DFT results

| Compound | Space group | System | Method | Remark | Result |
|---|---|---|---|---|---|
| Ta3Al2C | P4132 | S substituting for C, 1 in 4 | r2SCAN+rVV10+SOC | - | substitutional energy 0.62 eV |
| Pb$_{5}$SSe$_{2}$Te$_{2}$ | #107 | (110) surface, 8.8 Å thick film | HISS | - | EA 3.61 eV |
| TaNb4VN6 | R3 | - | BEEF-vdW | - | DOS within ~0.4 eV of E$_{F}$ 0.240 states/eV per atom |
| RbScS$_{2}$O$_{8}$ | #147 | neutral H in an interstitial position, 36 atoms per supercell, pure elements as reference | DFT-r2SCAN | - | defect formation energy 2.28 eV |
| ZrNb$_{2}$N$_{3}$ | #187 | - | DFT-HSE06 | - | DOS within ~0.4 eV of E$_{F}$ 0.233 states/eV per atom |
| Ca$_{2}$LaIr | #62 | - | DFT-PBEsol | - | compression modulus 36 GPa |
| CaCo$_{2}$As$_{2}$ | #139 | neutral vacancy on the As sublattice, 25-atom simulation cell | DFT-r2SCAN | - | mean outward NN displacement Δr around the defect -0.184 Å; maximum host-atom displacement 0.201 Å |
| Na$_{2}$NiVF$_{7}$ | #74 | - | B1WC | not the ground state; doubtful | computed largest gap near E$_{F}$ 2.631 eV |
| Sr2ZnSb2 | Cmc21 | (100) surface, 4.6 Å film | DFT-r2SCAN | - | mean nearest-neighbour distance 2.834 Å; film thickness measured between the outermost atomic centers 7.179 Å; min. internuclear distance 2.617 Å |
| YCu$_{2}$As$_{2}$ | #164 | (11$\bar{2}$0) surface, 8.1 Å thick film | PET-OMat-S (machine-learned potential) | - | E$_{surf}$ 0.83 J/m^2 |
| In2PAs | Cc | neutral As-on-P antisite (site 2 of 2), 32-atom cell, from the pure elements | PET-OMAD-S (machine-learned potential) | - | defect formation energy 0.02 eV |
| Si8CGe7 | Cm | neutral Si vacancy (site 5 of 6), 32-atom cell, from the pure elements | DFT-r2SCAN | - | defect formation energy 2.19 eV |
| MgFeF$_{4}$ | #15 | (001) surface, 3.6 Å thick film | PBEsol+DMFT | - | highest long-lived on-site d-electron moment in the paramagnetic (PM) phase 3.924 μB; largest equal-time local magnetic moment of any d shell 3.933 μB |
| TlSe-type In$_{0.5}$Ga$_{0.5}$Te | - | substitutional Co impurity at the Ga site, on 1 of 8 sublattice sites | optB88-vdW | doubtful: the moment doesn't fit the electron count, so bands are partly filled on this k-mesh | net μ$_{spin}$ per cell 3.174 μB; maximum site-projected spin moment 2.194 μB |
| Y3Ni2AuIn3 | P-62m | - | DFT-HSE06 | - | DOS within ~0.2 eV of E$_{F}$ 0.474 states/eV per atom |
| LaRhNiSnAs | #129 | - | DFT (LDA) | - | DOS within ~0.2 eV of E$_{F}$ 0.630 states/eV per atom |
| Hf$_{3}$ZrZn$_{2}$In$_{5}$ | #6 | - | DFT-r2SCAN | - | DOS within ~0.4 eV of E$_{F}$ 0.370 states/eV per atom; Voigt–Reuss–Hill shear modulus 59.40 GPa; isotropic Young's modulus in the Voigt–Reuss–Hill (VRH) scheme 149.0 GPa; alloy formation enthalpy from the P2/m parent compounds Zr$_{4}$Zn$_{2}$In$_{5}$ and Hf$_{4}$Zn$_{2}$In$_{5}$ 2.616 meV per atom; Hill-averaged Poisson ratio 0.254; longitudinal sound velocity v$_{l}$ (polycrystalline) 4.285 km s⁻¹ |
| Rb2K4SbBi | P-6m2 | Ba substituting for Rb (next to 3 Bi and 6 K), 1 in 6 | mBEEF | doubtful: the moment doesn't fit the electron count, so bands are partly filled on this k-mesh | net μ$_{spin}$ per cell 0.750 μB; maximum site-projected spin moment 0.046 μB |
| HfGeSi$_{2}$O$_{8}$ | #35 | - | HISS | - | computed direct gap E$_{g}$,dir 5.761 eV; hole effective mass (harmonic mean over directions) 1.637 mₑ |
| Pd4P | I41/a | - | PET-OMAD-S (machine-learned potential) | - | cell volume per atom 14.5 Å^3/atom |
| BiInSe3 | Pnma | (100) surface, 4.9 Å film | DFT-PBEsol | - | EA 4.84 eV |
| Y$_{4}$Fe$_{4}$InGa | #12 | - | PET-OMat-S (machine-learned potential) | - | compression modulus 77 GPa |
| HfSi$_{2}$C$_{3}$ | #156 | substitutional Al impurity at the Si site (site 4 of 4), Al doping level: 25% | DFT-PBEsol | - | computed energy of the lowest unoccupied state relative to the highest occupied state 0.000 eV |
| HfPd$_{5}$In$_{4}$ | #123 | (110) surface, 7.0 Å thick film | DFT-PBEsol | doubtful | DOS within ~0.2 eV of E$_{F}$ 0.554 states/eV per atom |